Calculated properties

the electron-induced dipolar dissociation of gaseous TaF2Cl3 into Cl⁻ and TaF2Cl2⁺ was studied in r2SCAN-D4//ωB97X-D3(BJ) (remark: not checked against measurements), where its thermodynamic threshold energy at 0 K equals 7.84 eV.
the gas-phase dissociative ionization e⁻ + WO2F → WOF + O⁺ + 2 e⁻ was studied in PBE0-D3(BJ)//ωB97X-D3(BJ) (remark: not checked against measurements), where its thermodynamic threshold energy at 0 K equals 20.79 eV.
the gas-phase dissociative ionization e⁻ + TiCp(NH2)2 → TiCp(NH2)⁺ + NH2 + 2 e⁻ was studied in PBE0-D3(BJ)//ωB97X-D3(BJ) (remark: not checked against measurements), where its thermodynamic threshold energy at 0 K equals 9.75 eV.
Within PBE0-D3(BJ)//ωB97X-D3(BJ), the gas-phase dissociative ionization e⁻ + SbH2F → SbHF + H⁺ + 2 e⁻ (remark: not checked against measurements) is found to have a thermodynamic threshold energy at 0 K of 16.29 eV.
the gas-phase dissociative ionization e⁻ + SeEtCl → SeEt + Cl⁺ + 2 e⁻ was studied in CCSD(T)//ωB97X-D3(BJ) (remark: not checked against measurements), where its thermodynamic threshold energy at 0 K equals 15.55 eV.
Within CCSD(T)//ωB97X-D3(BJ), the gas-phase dissociative electron attachment e⁻ + AlCl(OiPr) → Al(OiPr) + Cl⁻ (remark: not checked against measurements) is found to have a thermodynamic threshold energy at 0 K of -0.59 eV.
the gas-phase dissociative electron attachment e⁻ + In(allyl)Me → InMe + allyl⁻ was studied in ωB97M-V//ωB97X-D3(BJ) (remark: not checked against measurements), where its thermodynamic threshold energy at 0 K equals 0.03 eV.
Within PBE0-D3(BJ)//ωB97X-D3(BJ), neutral loss of O2CH on electron ionization of gaseous TaCl4(O2CH) (products: TaCl4⁺ + O2CH + 2 e⁻) (remark: not checked against measurements) is found to have a thermodynamic threshold energy at 0 K of 11.19 eV.
the gas-phase ion-pair formation e⁻ + GaMeBr2 → GaBr2⁻ + CH3⁺ + e⁻ was studied in PBE0-D3(BJ)//ωB97X-D3(BJ) (remark: not checked against measurements), where its thermodynamic threshold energy at 0 K equals 9.97 eV.
Within r2SCAN-D4//ωB97X-D3(BJ), the electron-attachment-induced cleavage of vapor-phase SiHBr2 into neutral SiHBr and the atomic bromine anion (remark: not checked against measurements) is found to have a thermodynamic threshold energy at 0 K of -0.33 eV.
the gas-phase dissociative electron attachment e⁻ + GeHMeCl2 → GeMeCl2 + H⁻ was studied in B2GP-PLYP-D3(BJ)//ωB97X-D3(BJ) (remark: not checked against measurements), where its thermodynamic threshold energy at 0 K equals 2.84 eV.
Within CCSD(T)//ωB97X-D3(BJ), the gas-phase ion-pair formation e⁻ + NClBr → NCl⁺ + Br⁻ + e⁻ (remark: not checked against measurements) is found to have a thermodynamic threshold energy at 0 K of 8.91 eV.
Within r2SCAN-D4//ωB97X-D3(BJ), ion-pair production in the gas phase (e + Bi(SiH3)2 → Bi(SiH3)⁺ + SiH3⁻ + e) (remark: not checked against measurements) is found to have a thermodynamic threshold energy at 0 K of 8.32 eV.
the gas-phase dissociative electron attachment e⁻ + Si(OtBu)2 → Si(OtBu) + OtBu⁻ was studied in PBE0-D3(BJ)//ωB97X-D3(BJ) (remark: not checked against measurements), where its thermodynamic threshold energy at 0 K equals 2.91 eV.
ion-pair production in the gas phase (e + As(NH2)2 → As(NH2)⁺ + NH2⁻ + e) was studied in CCSD(T)//ωB97X-D3(BJ) (remark: not checked against measurements), where its thermodynamic threshold energy at 0 K equals 9.57 eV.
Within r2SCAN-D4//ωB97X-D3(BJ), the gas-phase dissociative ionization e⁻ + CF3CHFCF3 → CF3CHCF3 + F⁺ + 2 e⁻ (parent molecule: 1,1,1,2,3,3,3-heptafluoropropane) is found to have a thermodynamic threshold energy at 0 K of 21.98 eV.